- D03 Cu₃Al, +0.5% uniaxial deformation along [111]: EAM (force field) elastic strain energy 0.205 meV per atom, σ_uniaxial (tensile > 0) 1.118 GPa
- SnPtS₄ (P3̄m1, No. 164): HSE06+D3 calculated band-gap energy 1.32 eV
- MgTi3Ir2NiIn2 (Amm2): DFT (PBEsol) (remark: without LO-TO splitting) highest phonon wavenumber at q = 0 (without LO–TO splitting) 353 cm-1
- C₅H₄N₂O₂ (P2₁/m, No. 11): HSE06+D3(BJ) (remark: without LO-TO splitting) highest phonon wavenumber at q = 0 (without LO–TO splitting) 3261 cm-1
- Hf2TiSiO8 (P2/m), at 3 GPa: HSE06+BSE binding energy of the first direct exciton 0.529 eV, n_BSE(589 nm) 2.204
- Co₂NiIn (P4/mmm, No. 123): DFT (PBEsol) volume per atom 12.6 Å³/atom
- ordered In₀.₆₂₅Ga₀.₃₇₅As (C2/m, No. 12): BEEF-vdW (remark: doubtful: it includes the strain energy of another functional's geometry) enthalpy of formation 0.02 eV atom⁻¹
- MgHf₂N (R3̄m, No. 166), C2/m starting geometry: MACE-MPA-0 (machine-learned potential) enthalpy of formation -0.87 eV atom⁻¹
- MgYNO (Pca2₁, No. 29), at the lattice parameters of MgLaNO: r2SCAN meta-GGA elastic Debye temperature θD 406.9 K
- Mg₂ScHg (I4/mmm, No. 139): PET-OMat-S (machine-learned potential) single-crystal elastic constant C44 40.00 GPa, Poisson's ratio from the Hill-averaged bulk and shear moduli 0.292, polycrystalline longitudinal elastic wave velocity vl 3.916 km/s, transverse elastic wave velocity in the polycrystal 2.123 km/s, elastic Debye temperature θD 252.1 K
- In2ZnSiO4 (C2/m), +4.5% biaxial strain in the (001) plane: r2SCAN meta-GGA unit-cell parameter a 13.53 angstrom, unit-cell edge length b 3.005 angstrom, c lattice constant 5.110 angstrom, density 6.236 g cm⁻³, mean nearest-neighbour distance 1.976 angstrom, d_min(In–first shell) 2.287 angstrom
- ordered Mg₀.₅Cd₀.₅S (P4̄m2, No. 115): HSE06 hybrid DFT single-crystal elastic constant C33 71.87 GPa, single-crystal elastic constant C44 29.17 GPa, Poisson's ratio from the Hill-averaged bulk and shear moduli 0.350, polycrystalline longitudinal elastic wave velocity vl 4.969 km/s, transverse elastic wave velocity in the polycrystal 2.389 km/s, elastic Debye temperature θD 277.0 K
- Pb₂SeBr₂ (R3̄m, No. 166): r²SCAN+rVV10 harmonic mean of the directional hole effective masses 0.535 m_0
- W₂VSnSe₈ (P3m1, No. 156), at the lattice parameters of W₂VSnS₈: PBEsol+DMFT largest local d moment surviving at long times in the paramagnet 0.656 μB, maximum instantaneous local moment of a d shell 1.962 μB, effective mass enhancement 1.396
- Fe₂PdCo₆ (C2/m, No. 12): SevenNet-0 (machine-learned potential) Hill-averaged shear modulus GH 45.46 GPa, E_VRH 126.1 GPa, Poisson's ratio from the Hill-averaged bulk and shear moduli 0.387, polycrystalline longitudinal elastic wave velocity vl 5.188 km/s, transverse elastic wave velocity in the polycrystal 2.227 km/s, elastic Debye temperature θD 331.9 K
- InBNP (C2/m, No. 12): rev-vdW-DF2 harmonic mean of the directional hole effective masses 0.393 m_0, Hill-averaged shear modulus GH 35.71 GPa, E_VRH 94.87 GPa, Poisson's ratio from the Hill-averaged bulk and shear moduli 0.328